Calculated properties

| Crystal | Space group | Case | Method | Remark | Result |
|---|---|---|---|---|---|
| W(110) clean surface | - | reaction AlCl3 → AlCl2* + Cl* (dissociative adsorption), 1.13 nm² slab cell | r2SCAN+rVV10 | - | Bader charge of the reacting Al atom at the transition state 1.92 e; Bader charge of the reacting Cl atom at the transition state -0.75 e |
| cubic Mo | Im3̄m, #229 | randomly distributed substitutional Ru on Mo sites, defect-to-lattice-site ratio 3.0:100 | DFT-PBEsol | - | density of states at the Fermi level 0.68 states/(eV atom) |
| amorphous phase of In-Ga-Zn-O with 1:4:1 cation stoichiometry | - | O atom (neighbours Ga at 1.84 Å (which has 4 O), Ga at 1.87 Å (4 O), Ga at 1.88 Å (4 O); 2.55 Å from the defect) at an O vacancy (charge 0; the missing O was bonded to 3 Ga; nearest metals Ga at 1.4 Å, Ga at 1.7 Å, Ga at 2.4 Å, Ga at 3.5 Å and In at 3.6 Å), broadening = 1 eV, energy calibrated to expt. ZnO peak | r2SCAN with a full core hole | not checked against measurements; a learned potential made the glass | peak cross-section of the O K-edge absorption (the only peak) 1.25 Mb |
| the gas-phase protolysis RuCl4 + HI → RuCl3I + HCl | - | - | CCSD(T)//ωB97X-D3(BJ) | the same calculation in ωB97M-V missed its lab check on transition metals' reaction enthalpies; a ground state's spin is unsure | reaction enthalpy at 298 K -48.9 kJ/mol |
| dissociation step Mo(C₆H₆)₂(a) → Mo(C₆H₆)(a) + C₆H₆(a) on the Si-terminated (101̄1) slab of hexagonal MoSi₂ | - | - | harmonic transition-state theory on optB88-vdW//rev-vdW-DF2 | the same calculation in rev-vdW-DF2 missed its lab check on barriers; DFT didn't follow the whole path | log10 of the forward rate constant in s⁻¹ (200 °C) 1.8; log10 of the forward rate constant in s⁻¹ (300 °C) 3.7; log10 of the forward rate constant in s⁻¹ (400 °C) 5.1; log10 of the backward rate constant in s⁻¹ (300 °C, per site at unit coverages) -16.0; log10 of the reaction probability per collision from the gas (300 °C) -1.7 |
| SiO₂(101) (α-cristobalite, 4.9 Cl nm⁻²) | - | C atom (in C2H6Ga; bonded to 3 H and Ga; one of 2 alike) of reacted GaMe3 (split into C2H6ClGa (with Cl from the slab, with no bond to the surface) and CH3 (on Si)), 0.61 nm⁻² coverage | r2SCAN+rVV10 | other products may be lower | bond length C-H 1.09 Å; bond length C-Ga 1.94 Å; height above the adsorbate-free surface's top heavy atom 1.6 Å |
| aqueous cleavage of the Si-H bond of Si(OH)₃-H by OH⁻ with N(CH₃)₄⁺ | - | microsolvated by 3 additional H2O, c(preassociated etchant) = 1 mol/L, associative path | ωB97M-V/SMD//B3LYP-D4 | this method missed its lab check; B3LYP-D4 and ωB97M-V disagree, so the saddle may be misplaced | gas-phase electronic part of the Gibbs energy barrier at 25 °C 78.2 kJ/mol; continuum solvation part of the Gibbs energy barrier at 25 °C -17.5 kJ/mol; zero-point part of the Gibbs energy barrier at 25 °C -10.3 kJ/mol; thermal enthalpy part of the Gibbs energy barrier at 25 °C -1.0 kJ/mol; entropic (-TΔS) part of the Gibbs energy barrier at 25 °C 1.9 kJ/mol |
| Zn adatom on free-standing 1L 1H-WSe₂ with a V_W + 3V_Se defect complex of adjacent sites, cut from the upper face | - | - | r2SCAN+rVV10 | this method missed its lab check | binding energy (at its deepest site, against the free atom, positive if bound) 1.80 eV; energy relative to the free atom (at the transition state for passing through) -1.46 eV; energy relative to bulk Zn (at its deepest site) -0.12 eV; energy relative to bulk Zn (at the transition state for passing through) 0.23 eV; energy relative to an adatom on the pristine sheet (at its deepest site) -1.62 eV; energy relative to an adatom on the pristine sheet (at the transition state for passing through) -1.28 eV |
| β-Si3N4 | P63/m | P on Si's site, charge -3, P relaxed off the site, like an interstitial beside a vacancy | DFT-r2SCAN | - | displacement of P from the lattice site 1.80 Å |
| a single V adatom on monolayer 1T-SnS2 | - | - | DFT-PBEsol | the same calculation in r2SCAN+rVV10 missed its lab check on barriers | hopping diffusion barrier in the easiest direction 1.531 eV |
| bare AlN(10-10) | - | ordered monolayer of the thiol C12H23F3S (R-SH → RS* + H*, R = 12,12,12-trifluorododecyl, H* on a surface anion), 3.24 molecules per nm², 1 per cell | r2SCAN+rVV10 on rev-vdW-DF2 geometries | this kind of calculation missed its lab check; such changes were mostly too negative | change in work function on coating (the step in the vacuum level, with no band bending) 0.02 eV |
| amorphous-phase As₂Se₃ | - | reaction As-As + HCl → As-Cl + H-As of one molecule with one As-As bond, at one typical 2.5 Å bond, attacked As bonded to 2 Se and 1 As, leaving As bonded to 2 Se and 1 As at 89° and 101° to the bond | transition-state theory on r2SCAN+rVV10 | not checked against measurements; a learned potential made the glass; the highest of 2 saddles; no tunnelling or back reaction | log10 of the prefactor in s⁻¹ (including the zero-point term, 25 °C) 12.4; log10 of the rate constant in s⁻¹ (once the molecule is beside the bond, 400 °C) 5.9; log10 of the rate per bond in s⁻¹ (in equilibrium with the gas at 1 bar, 400 °C) -3.1; log10 of the prefactor in s⁻¹ (including the zero-point term, 400 °C) 12.4; log10 of the rate constant in s⁻¹ (once the molecule is beside the bond, 900 °C) 8.7; log10 of the rate per bond in s⁻¹ (in equilibrium with the gas at 1 bar, 900 °C) 0.6 |